Calculated properties

[r²SCAN] the Ir adatom on Ir/Si-terminated MnP-type IrSi(010), ideal cut (remark: not checked against measurements; the perfect crystal would probably distort at 0 K; may include the magnetism of the slab's underside; uses lower magnetic states in which it wasn't relaxed; this ideal face wouldn't be stable in equilibrium; the crystal distorts easily, so it may depend on the cell): Vineyard attempt frequency (along [100]) = 6.1 THz, magnitude of the saddle's imaginary frequency (along [100]) = 1.8 THz